Task: estimate the PET-OMat-S (machine-learned potential) result for S_{Pt} (q = 0) in PtSSb (No. 198) (24-atom cell, from the pure elements).
Answer: energy of formation 1.9 eV

Q: What does BEEF-vdW give for V_{Pd} (q = 0) in BaGe₂Pd (No. 166) (52-atom cell, from the pure elements) (remark: doubtful: it includes the strain energy of another functional's geometry)?
A: The energy of formation is 1.5 eV.